## TmAlO₃ perovskite
DFT-r2SCAN results
incompressibility: 221 GPa

## ZrNiGe₂ (space group P4/nmm)
DFT-r2SCAN results
incompressibility: 132 GPa

## ZnCoFe₄O₈ (space group R3m)
r2SCAN+U results
incompressibility: 188 GPa

## HfZr₃N₄ (space group Pm-3m)
DFT-r2SCAN results
incompressibility: 269 GPa

## La₁₆MgPd₁₅Sb₃₂ (space group I-42m)
r2SCAN+rVV10 results
incompressibility: 71 GPa

## Mg₂NbN₃ (space group C2/c)
r2SCAN+rVV10 results
incompressibility: 158 GPa

## Pr₄Te₃Se (space group R-3m)
DFT-r2SCAN results
incompressibility: 63 GPa

## Ba₆SrZr(BO₃)₆ (space group R-3)
DFT-r2SCAN results
incompressibility: 70 GPa